DFT results

We ran PBEsol on tetragonal FeNi2Ga [No. 123] (at a pressure of 5 GPa) and found that its cell volume per atom is 11 Å³/atom.
We ran SCAN on tetragonal RbMnSb [No. 129] and found that its magnetization M is 0.0 μ_B/atom.
When trigonal CsPO2 [No. 152] is calculated with r2SCAN, the hole conductivity effective mass (directional harmonic mean) is 1.364 m_e, the G_Hill is 9.08 GPa, the Hill-averaged Young's modulus is 22.73 GPa, the C11 is 28.32 GPa and the C12 is 9.42 GPa.
When monoclinic Sr2SnS3 [No. 15] is calculated with B3LYP (remark: doubtful: it includes the strain energy of another functional's geometry), the energy relative to the Immm ordering is -1.356 meV atom⁻¹.
We ran PET-OMat-S (machine-learned potential) on cubic NbNi2 [No. 227] (+0.8% (001) biaxial strain) and found that its cell volume per atom is 13 Å³/atom.
We ran PBEsol on tetragonal Sc2MnAuC [No. 123] (remark: not the ground state; doubtful) and found that its magnetization M is 0.2 μ_B/atom.
Measurements on CoNi (Fm-3m) find an ordered moment of 1.8 μB (for Co, neutron diffraction). When cubic CoNi [No. 221] is calculated with optB86b-vdW, the electronic density of states near the Fermi level (within about 0.2 eV) is 1.783 states/eV per atom, the average band velocity magnitude at EF is 2.044 10⁵ m/s, the spin polarization near EF is -84.27 %, the largest local magnetic moment (spin contribution) is 1.652 Bohr magnetons and the E − E(P4/nmm) is 166.1 meV atom⁻¹.
When monoclinic InGa2BP4 [No. 6] is calculated with r2SCAN, the energy relative to the Amm2 ordering is -23.34 meV atom⁻¹.
When LiLa2AuO2Se2 [P-4m2] is calculated with PBEsol+D3, the G_Hill is 38.28 GPa, the Hill-averaged Young's modulus is 99.63 GPa, the C11 is 154.6 GPa, the C12 is 52.68 GPa and the C13 is 60.87 GPa.
We ran optPBE-vdW on tetragonal AgCuHgGeTe4 [No. 82] (+0.8% axial strain in the [110] direction) and found that its E_strain is 0.209 meV atom⁻¹ and its uniaxial stress (tension positive) is 0.289 GPa.
When tetragonal Li4PtO4 [No. 87] is calculated with PBEsol, the lowest ω_opt(Γ) (< 0 if imaginary) is 174.9 1/cm.
When tetragonal PdAuIn [No. 107] (-2.25% axial strain in the [001] direction) is calculated with r2SCAN, the cell volume per atom is 18 Å³/atom.
We ran N12 on rhombohedral ordered Hf1.5Zr1.5N [No. 155] (at a pressure of 3 GPa) and found that its electronic density of states near the Fermi level (within about 0.2 eV) is 0.748 states/eV per atom.
When ZrCuSiP [P4/nmm] is calculated with GAM, the formation enthalpy is -0.6 eV/atom.
We ran HSE06 on monoclinic AuBiTe [No. 15] (+0.8% (001) biaxial strain) and found that its calculated E_gap is 0.5 eV.
We ran HSE06+D3 on triclinic C27H20OS2 [No. 2] and found that its effective mass of electrons is 4.87 m_e.